First-principles data

crystal  system  theory  remark  switching barrier [meV per formula unit]  energy of the reversed state relative to the start, with the dopants left in place [meV per formula unit]  spontaneous polarization (half the charge switched along c) [μC/cm²]
Hf0.5Zr0.5O2:Lu (Pca2₁, 6.25% cation-site substitution, 1.56% of O sites vacant for charge balance)  (111) film at +2% biaxial strain, one quasi-random Hf15Zr15Lu2O63 cell, uniform polarization reversal with oxygen crossing the cation planes, through Pbcm  LDA  not checked against measurements  165.3  -4.2  69.2